Task: estimate the r²SCAN+rVV10 result for In3Se2S2 [C2/m].
Answer: net spin moment 0.00 μB/atom

Task: estimate the HSEsol result for K8Ag8Bi7ScCl40 [P-1].
Answer: net spin moment 0.00 μB/atom

Task: estimate the rev-vdW-DF2 result for Zr7SnMo16O64 [C2/m].
Answer: net spin moment 0.00 μB/atom

Task: estimate the r²SCAN+U+rVV10 result for MnSn2I6 [P-31m].
Answer: net spin moment 0.00 μB/atom

Task: estimate the r²SCAN result for scheelite-type KTcO4 [I41/a].
Answer: net spin moment 0.00 μB/atom

Q: What does HSE give for CaMg28Cr2SnO32 [Fmm2] (remark: the magnetic order is undecided)?
A: The net spin moment is 0.12 μB/atom.

Q: What does GGA-PBEsol give for Y2Rh3Sn5 [Cmc21]?
A: The net spin moment is 0.00 μB/atom.

Task: estimate the r²SCAN+rVV10 result for In7GaTe4Se16 [I-4].
Answer: net spin moment 0.00 μB/atom

Q: What does r²SCAN0 give for Ba3Mg8Cd(PO4)8 [P-3]?
A: The net spin moment is 0.00 μB/atom.

Q: What does r²SCANh give for AcTe [Fm-3m]?
A: The net spin moment is 0.00 μB/atom.

Task: estimate the r²SCAN+rVV10 result for K2PtSe2 [Immm].
Answer: net spin moment 0.00 μB/atom

Task: estimate the r²SCAN result for Cu6MoO8 [Pm-3] (remark: the magnetic order is undecided).
Answer: net spin moment 0.00 μB/atom

Q: What does r²SCAN give for AgUF6 [P42/mcm] (remark: the magnetic order is undecided)?
A: The net spin moment is 0.00 μB/atom.

Q: What does r²SCAN give for TeS4O14 [P21/c]?
A: The net spin moment is 0.00 μB/atom.

Q: What does r²SCAN+rVV10 give for Ba8Bi5S [I-4]?
A: The net spin moment is 0.00 μB/atom.

Q: What does r²SCAN+rVV10 give for Mn7ZnN2 [P4/mmm]?
A: The net spin moment is 1.15 μB/atom.